{"compound": "AuCuIn4", "space_group": "P4/mmm", "system": "(101) surface, 3.7 Å film", "method": "r2SCAN+D4", "surface formation energy [J m-2]": 0.8}
{"compound": "(110)-oriented cubic AlCu₂Pd surface", "space_group": "F4̄3m", "system": "6.3 Å thick layer", "method": "EAM (force field)", "surface formation energy [J m-2]": 1.4}
{"compound": "tetragonal Nb₅W₄", "space_group": "I4/mmm", "system": "point defect Zr_Nb (8-fold site), substitution level 1/15", "method": "HSE06", "DOS within ~0.4 eV of EF [states/eV per atom]": 0.712}
{"compound": "rhombohedral CuIn₄Pt₂", "space_group": "R3̄m", "system": "point defect Ag_Pt, substitution level 1/8", "method": "r2SCAN", "a [Å]": 4.318, "c-axis length [Å]": 27.24, "avg. dopant–NN distance (8 neighbors) [Å]": 2.810, "ΔV/V (per-atom volumes) [%]": 0.730}
{"compound": "rhombohedral Al₄C₆Hf₂Zr", "space_group": "R3m", "system": "point defect Pb_Al (site 3 of 4), substitution level 1/16", "method": "vdW-DF-cx", "DOS within ~0.4 eV of EF [states/eV per atom]": 0.129}
{"compound": "(010)-oriented orthorhombic Au₂PRbSe₄ surface", "space_group": "I222", "system": "4.0 Å thick layer", "method": "HISS", "calculated E_gap [eV]": 3.3}
{"compound": "tetragonal BeIn₂N₄Si", "space_group": "I4̄2m", "method": "r2SCAN", "orientationally averaged effective hole mass (harmonic average) [m₀]": 0.442}
{"compound": "monoclinic Mo₈Nb₂W", "space_group": "C2/m", "method": "PBEsol", "min. optical phonon freq. at Γ (imag. as negative) [cm-1]": 113.0}
{"compound": "triclinic Mo₃NbSe₆Te₂", "space_group": "P1", "method": "r2SCAN+D3(BJ)-ATM", "DOS within ~0.4 eV of EF [states/eV per atom]": 0.302}
{"compound": "TiSTe", "space_group": "R-3m", "system": "sheet, 3 layers", "method": "MS-PBEl", "DOS within ~0.2 eV of EF [states/eV per atom]": 0.387}
{"compound": "triclinic CN₂Ta₂W", "space_group": "P1", "system": "point defect O_N (site 2 of 2), substitution level 1/12", "method": "r2SCAN+rVV10", "DOS within ~0.4 eV of EF [states/eV per atom]": 0.187}
{"compound": "CsCl-type CaHg", "space_group": "Pm3̄m", "system": "point defect Ga_Hg, substitution level 1/16", "method": "r2SCAN", "a [Å]": 3.755, "avg. dopant–NN distance (8 neighbors) [Å]": 3.221, "ΔV/V (per-atom volumes) [%]": -0.427}
{"compound": "trigonal NbNi₂TiZn₂", "space_group": "P3̄m1", "method": "r2SCAN+rVV10", "volume [A^3/atom]": 13}
{"compound": "CaAuAl", "space_group": "P4/nmm", "system": "(100) surface, 15.0 Å film", "method": "r2SCAN+SOC", "E_vac − EF [eV]": 3.5}
{"compound": "thortveitite-type Ge₂O₇Sc₂", "system": "point defect Te_Ge, substitution level 1/6", "method": "rev-vdW-DF2", "remark": "doubtful: it includes the strain energy of another functional's geometry", "ΔE_sub [eV]": 3.4}
{"compound": "wurtsalt N₂ZnZr", "system": "point defect Ge_N (6-fold site), substitution level 1/18", "method": "AM05", "cell spin magnetic moment [μ_B]": 0.999, "maximum site-projected spin moment [μ_B]": 0.264}
{"compound": "rhombohedral Ni", "space_group": "R3̄m", "system": "neutral point defect V_Ni (site 1 of 2), relative to the pure elements, supercell of 27 atoms", "method": "HSE06", "remark": "doubtful: it includes the strain energy of another functional's geometry", "defect formation energy [eV]": 1.0}
{"compound": "Pb2Sn4Se5Te", "space_group": "P3m1", "method": "PBEsol", "calculated energy of the lowest unoccupied state relative to the highest occupied state [eV]": 0.075}
{"compound": "monoclinic BrTe₂ThTl", "space_group": "P2₁/m", "method": "N12-SX", "calculated E_gap [eV]": 2.0}
{"compound": "Hf2ZrTi3N6", "space_group": "P3m1", "system": "V substituting for Hf (site 2 of 2), 1 in 8", "method": "PBEsol", "remark": "doubtful: the average over energy may be far from the value at the Fermi level itself, and can even change the other way", "DOS within ~0.4 eV of EF [states/eV per atom]": 0.339}
{"compound": "cubic AsNiZn", "space_group": "F4̄3m", "system": "neutral point defect V_As, periodic cell with 24 atoms", "method": "r2SCAN", "average displacement of first-nearest-neighbor atoms away from the defect site [Å]": 0.116, "greatest distance moved by any host atom [Å]": 0.116}
{"compound": "Zn2WMoN4", "space_group": "P-6m2", "system": "(11-20) surface, 7.2 Å film", "method": "HSE06", "remark": "doubtful: the run may have ended in a false, metastable or unconverged electronic or spin state", "calculated E_gap [eV]": 0.0}
{"compound": "(100)-oriented tetragonal Mo₈W surface", "space_group": "I4/mmm", "system": "9.4 Å thick layer", "method": "HISS", "remark": "doubtful: it includes the strain energy of another functional's geometry", "surface formation energy [J m-2]": 4.0}
{"compound": "rhombohedral CHf₂Zn", "space_group": "R3̄m", "method": "PBEsol", "formation energy per atom [eV/atom]": -0.6}